First-principles data

| Formula | System | Theory | Remark | Ground-state intrinsic atomic orbital (IAO) charge on the oxygen atom [e] |
|---|---|---|---|---|
| SiO2 on Si(001) under 1.5% biaxial tension | O atom (bonded to 1 H at 0.96 Å and 1 Si at 1.61 Å with an angle of 121°; 5.3 Å into the amorphous SiO2 from the interface) in a stack | HSE06 | one small model of the interface | -0.86 |
| amorphous Al₂O₃ film on amorphous In₃GaZn₂O₈ | O atom (bonded to 1 H at 1.00 Å, 1 Ga at 1.87 Å and 1 Zn at 1.97 Å; bonded to the added H; 2.5 Å into the amorphous In3GaZn2O8 from the interface) at an O vacancy with added 2 H (charge +4; 0.3 Å into the amorphous In3GaZn2O8 from the interface) in a stack | HSE06 | one small model of the interface; includes a wider rearrangement of the stack; the passivant doesn't stay bonded at the defect; a lower structure may be missing | -0.90 |